Computed values

We ran DFT (r2SCAN) on triclinic Ba2ZnScB3O9 [P-1, No. 2] and found that its electron mass 5° off the a-axis is 0.58 m_e, its electron effective mass m_e* (18° off the b-axis) is 0.68 m_e and its conduction-band effective mass at 6° from the normal to the (001) plane is 1.0 m_e.

When rhombohedral YTlS2 [R-3m, No. 166] is calculated with r2SCAN+rVV10, the in-plane (ab) electron effective mass is 1.2 m_e and the electron effective mass along c is 0.68 m_e.

When triclinic W4Gd2O15 [P-1, No. 2] is calculated with DFT (r2SCAN), the electron mass 11° off the a-axis is 4.8 m_e and the effective mass of electrons (11° from the normal to the a–c plane) is 30 m_e.

We ran r2SCAN+rVV10 on C18H15CrNO3 [P-1] and found that its electron effective mass at 11° from the c axis is 3.6 m_e, its electron effective mass m_e* (8° off the b-axis) is 8.3 m_e and its electron mass in a direction 2° away from the perpendicular to the b–c plane is 42 m_e.